Computed values

[r2SCAN+rVV10] amorphous SiO2 with 4.1 OH per nm², band of the symmetric Si-Cl stretch of Cl bonded to Si (mixed with the skeletal bend at SiH bonded to two Cl and O; one mode per cell) at the reacting site before the step O-SiHCl2* + H2O → O-SiHCl(OH)* + HCl (earlier: SiHCl3 binds at O-H and loses Cl as HCl), 1.5 nm² cell (remark: not checked against measurements; one small patch, and a learned potential made the glass; less sure, as it couples to atoms that were held): integrated IR absorption intensity per cell, polarised along the surface normal = 0.0 km/mol
[PBEsol] otherwise H-covered Si(110), band of the bend of SiH bonded to three Si (the higher in wavenumber of 2 such; one mode per cell) at the reacting site after the step Si2H5* → SiH* + SiH4(g) (at two bonded surface atoms (Si-Si2H5 and Si-H)), 1.3 nm² cell (remark: not checked against measurements; the product may have lower forms): integrated IR absorption intensity per cell, polarised along the surface normal = 0.1 km/mol